First-principles data

K₂SnF₆·H₂O (#70) was studied in r2SCAN meta-GGA, where its principal EFG component Vzz at the H site equals 4.33 ×10²¹ V/m², its EFG asymmetry (H) equals 0.13, its absolute value of eQV_zz/h at the hydrogen nucleus equals 0.299 MHz and its highest pure quadrupole resonance frequency of hydrogen equals 0.234 MHz.
Al3 In2 Rh1 Y3 (#189) was studied in r2SCAN meta-GGA, where its principal EFG component Vzz at the Y site equals -3.11 ×10²¹ V/m², its EFG asymmetry (Y) equals 0.83, its principal EFG component Vzz at the Rh site equals -2.39 ×10²¹ V/m², its EFG asymmetry (Rh) equals 0.00, its principal EFG component Vzz at the In site equals -13.4 ×10²¹ V/m² and its EFG asymmetry (In) equals 0.00.
Br3 Cl3 Cs1 Nb1 (#160) was studied in r2SCAN+rVV10, where its principal EFG component Vzz at the Cl site equals 7.67 ×10²¹ V/m², its EFG asymmetry (Cl) equals 0.35, its absolute value of eQV_zz/h at the chlorine nucleus equals 15.2 MHz and its highest pure quadrupole resonance frequency of chlorine equals 7.73 MHz.
Within r2SCAN meta-GGA, Ba6PdAg2Au (P21/c) is found to have a principal EFG component Vzz at the Pd site of -1.72 ×10²¹ V/m², an EFG asymmetry (Pd) of 0.79, an absolute value of eQV_zz/h at the palladium nucleus of 27.4 MHz, a highest pure quadrupole resonance frequency of palladium of 7.50 MHz, a principal EFG component Vzz at the Ag site of -3.41 ×10²¹ V/m² and an EFG asymmetry (Ag) of 0.91.